Computed values

tetragonal InGaAs₂(001) [zincblende (100)] covered by cubic TbAs(100) was studied in r²SCAN+rVV10 (remark: this method failed a lab check: work of separation), where its W_sep equals 1.18 J/m^2.
Within dielectric-dependent PBE0, Al₂O₃ on a GaAs substrate (remark: a learned potential made the glass; this method failed its lab check) is found to have a theoretical insulator band gap of 7.250 eV.
the Cd₂SeTe(110)–Na interface was studied in r²SCAN with HSE06 band edges (remark: this method failed a lab check: a barrier's change between two contacts on one III–V crystal; this method failed a lab check: a barrier's change between two nitrides or other such compounds on Si or Ge), where its barrier height Φ_Bn equals 0.11 eV and its barrier height Φ_Bp equals 0.98 eV.
cubic HfPdSn(110) covered by cubic K(110) was studied in r²SCAN+rVV10 (remark: this method failed a lab check: work of separation), where its W_sep equals 1.10 J/m^2.
the Si(001)–Ni₂Ge interface was studied in DFT-r2SCAN, where its interfacial energy γ equals 0.50 J/m^2.
a bilayer with WSe₂ on top of ZrSe₃ was studied in r²SCAN+rVV10 with HSE06 band edges, where its band offset CBM(WSe₂) − CBM(ZrSe₃) equals 1.033 eV.
Within HSE06+SOC, the InAs–InAs₀.₀₆₂₅P₀.₆₈₇₅Sb₀.₂₅ heterointerface on a (001) InAs substrate is found to have a band offset CBM(InAs₀.₀₆₂₅P₀.₆₈₇₅Sb₀.₂₅) − CBM(InAs) of 0.363 eV, a band offset VBM(InAs) − VBM(InAs₀.₀₆₂₅P₀.₆₈₇₅Sb₀.₂₅) of -0.042 eV, a theoretical band gap of InAs of 0.300 eV and a theoretical band gap of InAs₀.₀₆₂₅P₀.₆₈₇₅Sb₀.₂₅ of 0.622 eV.
Within r²SCAN+rVV10 with HSE06 band edges, a Nb(110) coating on CeO₂(110) is found to have a barrier height Φ_Bn of 0.49 eV.
tetragonal Sr₃Ti₂O₇(001) with a cubic HoTe(100) overlayer was studied in r²SCAN+rVV10 with HSE06 band edges (remark: this method failed a lab check: a barrier's change between two metals on one substrate; 4f levels left out), where its barrier height Φ_Bn equals -0.02 eV and its barrier height Φ_Bp equals 3.47 eV.
a Pd(111) coating on LaInO₃(100) was studied in r²SCAN+rVV10 with HSE06 band edges, where its barrier height Φ_Bn equals 2.08 eV.
Within r²SCAN+rVV10, orthorhombic BeSiN₂(010) covered by cubic K(100) (remark: this method failed a lab check: work of separation) is found to have a W_sep of 0.68 J/m^2.
the GaAs–InₓGa₁₋ₓP (x = 0.6875) heterointerface on a (001) Al₀.₅Ga₀.₅As substrate was studied in HSE06+SOC, where its band offset CBM(In₀.₆₈₇₅Ga₀.₃₁₂₅P) − CBM(GaAs) equals -0.002 eV, its band offset VBM(GaAs) − VBM(In₀.₆₈₇₅Ga₀.₃₁₂₅P) equals 0.382 eV, its theoretical band gap of GaAs equals 1.288 eV and its theoretical band gap of In₀.₆₈₇₅Ga₀.₃₁₂₅P equals 1.667 eV.